Computed values

Si substituting for O (site 3 of 3) in SrTa4O11 in P6322 (1 in 22) was studied in r2SCAN+D3(BJ)-ATM, where its substitution energy E_sub equals 8.5 eV.

Substitutional Rh on the Si site (RhSi) in Y5Si3 in P63/mcm (on 1 of 12 sublattice sites) was studied in r2SCAN+SOC (remark: doubtful: it includes the strain energy of another functional's geometry), where its substitution energy E_sub equals 0.7 eV.

Within r2SCAN+SOC, substitutional Au on the Pt site (AuPt) in La2PtCu3 in Fmmm (on 1 of 6 sublattice sites) (remark: doubtful: it includes the strain energy of another functional's geometry) is found to have a substitution energy E_sub of 0.5 eV.

Ba substituting for La in LaAu3As2 in P-1 (1 in 4) was studied in PBEsol, where its substitution energy E_sub equals 0.5 eV.